| Compound | System | Method | Remark | Result |
|---|---|---|---|---|
| clean Mo(110) | reaction MoF6 → MoF5* + F* (dissociative adsorption), in-plane supercell area 1.12 nm² | RPBE//r2SCAN+rVV10 | not checked against measurements; a structure isn't fully relaxed; other bonds change too | ΔE$_{rxn}$ from the separated reactants to the product -3.31 eV |
| dissociation of adsorbed CH$_3$CH$_2$CH into adsorbed CH$_3$CH$_2$C and H on Ru(10$\bar{1}$1) | - | RPBE//rev-vdW-DF2 | not checked against measurements | reaction energy for separately adsorbed reactants and products -0.75 eV |
| elementary step HCN* + * → CN* + H* on C54-TiSi$_2$(111) with Si termination | - | RPBE//rev-vdW-DF2 | not checked against measurements; the surface itself rearranges | reaction energy for separately adsorbed reactants and products 0.55 eV |
| *CH$_2$CCHCH + *O → *CH$_2$CCHC + *OH on Ir(111) | - | r2SCAN+rVV10//rev-vdW-DF2 | not checked against measurements | reaction energy for separately adsorbed reactants and products 0.25 eV |
| MoO$_2$(HCl)(NH)Cl* dissociation to MoO$_2$(NH)Cl* + HCl* on β-Mo$_2$N(001) (Mo/N termination) | - | rev-vdW-DF2 | this method puts whole depositions too far uphill; the program warned about an electronic state | reaction energy for separately adsorbed reactants and products -0.07 eV |
| dissociation of adsorbed CH$_3$CHCH$_2$ into adsorbed CH$_2$CHCH$_2$ and H on Rh(111) | - | optB88-vdW//rev-vdW-DF2 | not checked against measurements | reaction energy for separately adsorbed reactants and products -0.31 eV |
| amorphous SiO$_2$ surface with an OH density of 4.1 nm⁻² | reaction [C4H7O2]* + Mo(CO)6 → [C4H7O2]Mo(CO)5* + CO at a full inhibitor layer of butanoic acid (bound by nPrCOOH + OH* → C4H7O2* + H2O; 3.4 per nm²), in-plane cell area 1.45 nm² | rev-vdW-DF2//r2SCAN+rVV10 | not checked against measurements; one patch of a glass that a learned potential made; the separated products may be too high; the slab has a lower form | overall reaction energy, separated reactants to separated products 0.46 eV |
| amorphous TiO$_2$ surface with an OH density of 4.1 nm⁻² | reaction O-[C6H11]* + HfCl4 → O-HfCl3* + [C6H11]Cl at a full inhibitor layer of 3-hexyne (bound by hexyne + H* → C6H11*; 2.7 per nm²), less one molecule per cell,, in-plane cell area 1.46 nm² | optB88-vdW//r2SCAN+rVV10 | not checked against measurements; one patch of a glass that a learned potential made | reaction energy with the products still adsorbed, referenced to the separated reactants -1.04 eV |